First-principles data

α-quartz SiO2(0001) with 9.7 F per nm², after replacing 4.2 O per nm² by 2 F each, 1.44 nm² cell by r²SCAN+rVV10 -> number of broken back bonds in the cell 0
bare TiO2-terminated tetragonal SrTiO3(001) after adsorption of 5.0 HBr per nm², 1.21 nm² cell by r²SCAN+rVV10 (remark: a rebuilt layer, which a real surface needn't reach) -> number of broken back bonds in the cell 7